Simulation summary

| Formula | Space group | Case | Method | Remark | Result |
|---|---|---|---|---|---|
| AlIn3GaP3As2 | Pm, #6 | - | MS2 | doubtful: it includes the strain energy of another functional's geometry | E_form -0.32 eV/atom |
| Ti5S8 | C2/m, #12 | S-site Cl (site 2 of 3), 1 out of 16 | GGA-PBEsol | - | substitutional energy 0.10 eV |
| Li2Pd7Pt5Cd2 | I-42m | - | r²SCAN | - | electronic DOS in a window of about ±0.4 eV centered on the Fermi energy 0.749 states/eV per atom; formation energy referenced to the P4/mmm phases of LiPt6Cd and LiPd6Cd -12.64 meV atom⁻¹ |
| 4H-germanium (10-10) surface | - | film thickness: 10.4 Å, termination: H | LDA | - | conduction band minimum below the vacuum level 3.63 eV |